First-principles data

Compound, Symmetry, Functional, Result
monoclinic Ag2CdGeTe3Se, #8, r2SCAN+rVV10, root mean square displacement (RMSD) of Se along the crystallographic a axis at 298 K 0.122 angstrom; root-mean-square displacement of selenium atoms along b at 298 K 0.159 angstrom; rms thermal displacement of Se atoms parallel to c at 298 K 0.123 angstrom
CaSc2VO6, P1, r2SCAN+U, root mean square displacement (RMSD) of V along the crystallographic a axis at 298 K 0.065 angstrom; root-mean-square displacement of vanadium atoms along b at 298 K 0.063 angstrom; rms thermal displacement of V atoms parallel to c at 298 K 0.064 angstrom; root mean square displacement (RMSD) of O along the crystallographic a axis at 298 K 0.077 angstrom; root-mean-square displacement of oxygen atoms along b at 298 K 0.078 angstrom; rms thermal displacement of O atoms parallel to c at 298 K 0.080 angstrom
YTiSi2O7, C2, r2SCAN+U, root mean square displacement (RMSD) of Y along the crystallographic a axis at 298 K 0.064 angstrom; root-mean-square displacement of yttrium atoms along b at 298 K 0.066 angstrom; rms thermal displacement of Y atoms parallel to c at 298 K 0.085 angstrom; root mean square displacement (RMSD) of Ti along the crystallographic a axis at 298 K 0.059 angstrom; root-mean-square displacement of titanium atoms along b at 298 K 0.065 angstrom; rms thermal displacement of Ti atoms parallel to c at 298 K 0.070 angstrom
triclinic ZnInGaTeSe3, #1, r2SCAN+rVV10, root mean square displacement (RMSD) of Ga along the crystallographic a axis at 298 K 0.118 angstrom; root-mean-square displacement of gallium atoms along b at 298 K 0.117 angstrom; rms thermal displacement of Ga atoms parallel to c at 298 K 0.105 angstrom; root mean square displacement (RMSD) of Te along the crystallographic a axis at 298 K 0.110 angstrom; root-mean-square displacement of tellurium atoms along b at 298 K 0.106 angstrom; rms thermal displacement of Te atoms parallel to c at 298 K 0.113 angstrom
trigonal MgFeTeO6, #149, r2SCAN+U, rms thermal displacement of Mg atoms parallel to c at 298 K 0.082 angstrom; rms displacement of Mg perpendicular to c at 298 K 0.087 angstrom; rms thermal displacement of Fe atoms parallel to c at 298 K 0.077 angstrom; rms displacement of Fe perpendicular to c at 298 K 0.060 angstrom; rms thermal displacement of Te atoms parallel to c at 298 K 0.070 angstrom; rms displacement of Te perpendicular to c at 298 K 0.056 angstrom
trigonal SrRuIrO6, #149, DFT-r2SCAN, rms thermal displacement of Sr atoms parallel to c at 298 K 0.082 angstrom; rms displacement of Sr perpendicular to c at 298 K 0.098 angstrom; rms thermal displacement of Ru atoms parallel to c at 298 K 0.082 angstrom; rms displacement of Ru perpendicular to c at 298 K 0.067 angstrom; rms thermal displacement of Ir atoms parallel to c at 298 K 0.079 angstrom; rms displacement of Ir perpendicular to c at 298 K 0.067 angstrom
monoclinic AgOCN, #11, r2SCAN+rVV10, root mean square displacement (RMSD) of Ag along the crystallographic a axis at 298 K 0.230 angstrom; root-mean-square displacement of silver atoms along b at 298 K 0.178 angstrom; rms thermal displacement of Ag atoms parallel to c at 298 K 0.185 angstrom; root mean square displacement (RMSD) of C along the crystallographic a axis at 298 K 0.168 angstrom; root-mean-square displacement of carbon atoms along b at 298 K 0.165 angstrom; rms thermal displacement of C atoms parallel to c at 298 K 0.171 angstrom
triclinic TiV3O8, #1, r2SCAN+U, root mean square displacement (RMSD) of O along the crystallographic a axis at 298 K 0.084 angstrom; root-mean-square displacement of oxygen atoms along b at 298 K 0.081 angstrom; rms thermal displacement of O atoms parallel to c at 298 K 0.080 angstrom
triclinic BaAlSi5O2N7, #1, DFT-r2SCAN, root mean square displacement (RMSD) of Si along the crystallographic a axis at 298 K 0.052 angstrom; root-mean-square displacement of silicon atoms along b at 298 K 0.055 angstrom; rms thermal displacement of Si atoms parallel to c at 298 K 0.056 angstrom; root mean square displacement (RMSD) of O along the crystallographic a axis at 298 K 0.095 angstrom; root-mean-square displacement of oxygen atoms along b at 298 K 0.079 angstrom; rms thermal displacement of O atoms parallel to c at 298 K 0.075 angstrom
monoclinic Ge(BF4)2, #5, r2SCAN+rVV10, root mean square displacement (RMSD) of Ge along the crystallographic a axis at 298 K 0.130 angstrom; root-mean-square displacement of germanium atoms along b at 298 K 0.125 angstrom; rms thermal displacement of Ge atoms parallel to c at 298 K 0.148 angstrom; root mean square displacement (RMSD) of B along the crystallographic a axis at 298 K 0.115 angstrom; root-mean-square displacement of boron atoms along b at 298 K 0.120 angstrom; rms thermal displacement of B atoms parallel to c at 298 K 0.122 angstrom
SrAg(SO4)2, P-1, DFT-r2SCAN, root mean square displacement (RMSD) of S along the crystallographic a axis at 298 K 0.081 angstrom; root-mean-square displacement of sulfur atoms along b at 298 K 0.089 angstrom; rms thermal displacement of S atoms parallel to c at 298 K 0.094 angstrom; root mean square displacement (RMSD) of O along the crystallographic a axis at 298 K 0.110 angstrom; root-mean-square displacement of oxygen atoms along b at 298 K 0.117 angstrom; rms thermal displacement of O atoms parallel to c at 298 K 0.124 angstrom
monoclinic Ge2TeSe, #6, r2SCAN+rVV10, root mean square displacement (RMSD) of Se along the crystallographic a axis at 298 K 0.127 angstrom; root-mean-square displacement of selenium atoms along b at 298 K 0.115 angstrom; rms thermal displacement of Se atoms parallel to c at 298 K 0.117 angstrom
RbWO(P2O7), P21/c, r2SCAN+U, root mean square displacement (RMSD) of P along the crystallographic a axis at 298 K 0.076 angstrom; root-mean-square displacement of phosphorus atoms along b at 298 K 0.081 angstrom; rms thermal displacement of P atoms parallel to c at 298 K 0.087 angstrom; root mean square displacement (RMSD) of O along the crystallographic a axis at 298 K 0.112 angstrom; root-mean-square displacement of oxygen atoms along b at 298 K 0.119 angstrom; rms thermal displacement of O atoms parallel to c at 298 K 0.118 angstrom
orthorhombic Cu2MgSiSe2S2, #42, DFT-r2SCAN, root mean square displacement (RMSD) of Si along the crystallographic a axis at 298 K 0.088 angstrom; root-mean-square displacement of silicon atoms along b at 298 K 0.088 angstrom; rms thermal displacement of Si atoms parallel to c at 298 K 0.085 angstrom; root mean square displacement (RMSD) of Se along the crystallographic a axis at 298 K 0.101 angstrom; root-mean-square displacement of selenium atoms along b at 298 K 0.095 angstrom; rms thermal displacement of Se atoms parallel to c at 298 K 0.096 angstrom
orthorhombic HgZn2O3, #43, DFT-r2SCAN, root mean square displacement (RMSD) of Hg along the crystallographic a axis at 298 K 0.135 angstrom; root-mean-square displacement of mercury atoms along b at 298 K 0.135 angstrom; rms thermal displacement of Hg atoms parallel to c at 298 K 0.160 angstrom; root mean square displacement (RMSD) of Zn along the crystallographic a axis at 298 K 0.106 angstrom; root-mean-square displacement of zinc atoms along b at 298 K 0.102 angstrom; rms thermal displacement of Zn atoms parallel to c at 298 K 0.103 angstrom
HgCdS2, P3m1, r2SCAN+rVV10, rms thermal displacement of Hg atoms parallel to c at 298 K 0.186 angstrom; rms displacement of Hg perpendicular to c at 298 K 0.191 angstrom; rms thermal displacement of Cd atoms parallel to c at 298 K 0.151 angstrom; rms displacement of Cd perpendicular to c at 298 K 0.141 angstrom; rms thermal displacement of S atoms parallel to c at 298 K 0.136 angstrom; rms displacement of S perpendicular to c at 298 K 0.136 angstrom
orthorhombic CoFeS2, #39, r2SCAN+rVV10, root mean square displacement (RMSD) of Co along the crystallographic a axis at 298 K 0.093 angstrom; root-mean-square displacement of cobalt atoms along b at 298 K 0.092 angstrom; rms thermal displacement of Co atoms parallel to c at 298 K 0.134 angstrom; root mean square displacement (RMSD) of Fe along the crystallographic a axis at 298 K 0.087 angstrom; root-mean-square displacement of iron atoms along b at 298 K 0.083 angstrom; rms thermal displacement of Fe atoms parallel to c at 298 K 0.126 angstrom
orthorhombic BaB2S3O13, #62, DFT-r2SCAN, root mean square displacement (RMSD) of S along the crystallographic a axis at 298 K 0.090 angstrom; root-mean-square displacement of sulfur atoms along b at 298 K 0.097 angstrom; rms thermal displacement of S atoms parallel to c at 298 K 0.077 angstrom; root mean square displacement (RMSD) of O along the crystallographic a axis at 298 K 0.118 angstrom; root-mean-square displacement of oxygen atoms along b at 298 K 0.124 angstrom; rms thermal displacement of O atoms parallel to c at 298 K 0.104 angstrom
monoclinic Cd2Si2As3P, #5, DFT-r2SCAN, root mean square displacement (RMSD) of As along the crystallographic a axis at 298 K 0.098 angstrom; root-mean-square displacement of arsenic atoms along b at 298 K 0.090 angstrom; rms thermal displacement of As atoms parallel to c at 298 K 0.090 angstrom; root mean square displacement (RMSD) of P along the crystallographic a axis at 298 K 0.085 angstrom; root-mean-square displacement of phosphorus atoms along b at 298 K 0.089 angstrom; rms thermal displacement of P atoms parallel to c at 298 K 0.090 angstrom
monoclinic La(SeO4)F, #12, DFT-r2SCAN, root mean square displacement (RMSD) of O along the crystallographic a axis at 298 K 0.136 angstrom; root-mean-square displacement of oxygen atoms along b at 298 K 0.160 angstrom; rms thermal displacement of O atoms parallel to c at 298 K 0.121 angstrom; root mean square displacement (RMSD) of F along the crystallographic a axis at 298 K 0.105 angstrom; root-mean-square displacement of fluorine atoms along b at 298 K 0.269 angstrom; rms thermal displacement of F atoms parallel to c at 298 K 0.101 angstrom
monoclinic Cr3Sn2Se8, #12, DFT-r2SCAN, root mean square displacement (RMSD) of Se along the crystallographic a axis at 298 K 0.096 angstrom; root-mean-square displacement of selenium atoms along b at 298 K 0.093 angstrom; rms thermal displacement of Se atoms parallel to c at 298 K 0.098 angstrom
tetragonal AgBiCu2F8, #97, DFT-r2SCAN, rms thermal displacement of Ag atoms parallel to c at 298 K 0.133 angstrom; rms displacement of Ag perpendicular to c at 298 K 0.108 angstrom; rms thermal displacement of Bi atoms parallel to c at 298 K 0.084 angstrom; rms displacement of Bi perpendicular to c at 298 K 0.092 angstrom; rms thermal displacement of Cu atoms parallel to c at 298 K 0.097 angstrom; rms displacement of Cu perpendicular to c at 298 K 0.109 angstrom
tetragonal Ag2FeGeS4, #82, DFT-r2SCAN, rms thermal displacement of S atoms parallel to c at 298 K 0.121 angstrom; rms displacement of S perpendicular to c at 298 K 0.113 angstrom
CuNi2TeO6, P1, r2SCAN+U, root mean square displacement (RMSD) of Cu along the crystallographic a axis at 298 K 0.069 angstrom; root-mean-square displacement of copper atoms along b at 298 K 0.069 angstrom; rms thermal displacement of Cu atoms parallel to c at 298 K 0.070 angstrom; root mean square displacement (RMSD) of Ni along the crystallographic a axis at 298 K 0.065 angstrom; root-mean-square displacement of nickel atoms along b at 298 K 0.065 angstrom; rms thermal displacement of Ni atoms parallel to c at 298 K 0.067 angstrom
Zn2Sn2Sb3P, C2, r2SCAN+rVV10, root mean square displacement (RMSD) of Sb along the crystallographic a axis at 298 K 0.105 angstrom; root-mean-square displacement of antimony atoms along b at 298 K 0.104 angstrom; rms thermal displacement of Sb atoms parallel to c at 298 K 0.103 angstrom; root mean square displacement (RMSD) of P along the crystallographic a axis at 298 K 0.099 angstrom; root-mean-square displacement of phosphorus atoms along b at 298 K 0.102 angstrom; rms thermal displacement of P atoms parallel to c at 298 K 0.101 angstrom
orthorhombic NaP, #19, DFT-r2SCAN, root mean square displacement (RMSD) of Na along the crystallographic a axis at 298 K 0.146 angstrom; root-mean-square displacement of sodium atoms along b at 298 K 0.195 angstrom; rms thermal displacement of Na atoms parallel to c at 298 K 0.157 angstrom; root mean square displacement (RMSD) of P along the crystallographic a axis at 298 K 0.117 angstrom; root-mean-square displacement of phosphorus atoms along b at 298 K 0.132 angstrom; rms thermal displacement of P atoms parallel to c at 298 K 0.117 angstrom
MgPSeS2, C2/m, r2SCAN+rVV10, root mean square displacement (RMSD) of Mg along the crystallographic a axis at 298 K 0.102 angstrom; root-mean-square displacement of magnesium atoms along b at 298 K 0.101 angstrom; rms thermal displacement of Mg atoms parallel to c at 298 K 0.142 angstrom; root mean square displacement (RMSD) of P along the crystallographic a axis at 298 K 0.085 angstrom; root-mean-square displacement of phosphorus atoms along b at 298 K 0.084 angstrom; rms thermal displacement of P atoms parallel to c at 298 K 0.106 angstrom
monoclinic LiFeP2O7, #4, r2SCAN+U, root mean square displacement (RMSD) of P along the crystallographic a axis at 298 K 0.068 angstrom; root-mean-square displacement of phosphorus atoms along b at 298 K 0.071 angstrom; rms thermal displacement of P atoms parallel to c at 298 K 0.069 angstrom; root mean square displacement (RMSD) of O along the crystallographic a axis at 298 K 0.094 angstrom; root-mean-square displacement of oxygen atoms along b at 298 K 0.090 angstrom; rms thermal displacement of O atoms parallel to c at 298 K 0.097 angstrom
orthorhombic AgScSe2, #19, DFT-r2SCAN, root mean square displacement (RMSD) of Ag along the crystallographic a axis at 298 K 0.245 angstrom; root-mean-square displacement of silver atoms along b at 298 K 0.128 angstrom; rms thermal displacement of Ag atoms parallel to c at 298 K 0.155 angstrom; root mean square displacement (RMSD) of Sc along the crystallographic a axis at 298 K 0.098 angstrom; root-mean-square displacement of scandium atoms along b at 298 K 0.110 angstrom; rms thermal displacement of Sc atoms parallel to c at 298 K 0.104 angstrom
Ag2CdSnTe2Se2, Fmm2, r2SCAN+rVV10, root mean square displacement (RMSD) of Se along the crystallographic a axis at 298 K 0.132 angstrom; root-mean-square displacement of selenium atoms along b at 298 K 0.171 angstrom; rms thermal displacement of Se atoms parallel to c at 298 K 0.143 angstrom
tetragonal Mg2CdZn2S5, #119, DFT-r2SCAN, rms thermal displacement of S atoms parallel to c at 298 K 0.105 angstrom; rms displacement of S perpendicular to c at 298 K 0.103 angstrom
monoclinic Hg2CdTe3, #9, r2SCAN+rVV10, root mean square displacement (RMSD) of Te along the crystallographic a axis at 298 K 0.153 angstrom; root-mean-square displacement of tellurium atoms along b at 298 K 0.151 angstrom; rms thermal displacement of Te atoms parallel to c at 298 K 0.154 angstrom